Calculated properties

crystal, space group, system, functional, remark, highest zone-center phonon [cm-1]
Ca2V2S3O3, Fmm2, -, PET-OMat-S (machine-learned potential), not the ground state; doubtful: it relaxed to a cell whose proportions differ from the given one's by over 8%; without LO-TO splitting, 791
CoCu4Al2, I4mm, -, EAM (force field), without LO-TO splitting, 287
CsAlTe2, "C2/c, #15", -, SevenNet-l3i5 (machine-learned potential), without LO-TO splitting, 334
AgInSn, "F-43m, #216", -, DFT (PBEsol), without LO-TO splitting, 129
ordered LaPd2Sn1.5Si0.5, "P-4m2, #115", -, HSE06 hybrid DFT, without LO-TO splitting, 240
CF4, "C2/c, #15", pressure: 4 GPa, r²SCAN+D3(BJ), without LO-TO splitting, 1311
Ru5Ge, Cmmm, -, PET-OMat-S (machine-learned potential), without LO-TO splitting, 238
Ba2ZnO3, "P-3m1, #164", -, rigid-ion Morse (force field), doubtful: it relaxed to a cell whose proportions differ from the given one's by over 8%; without LO-TO splitting, 521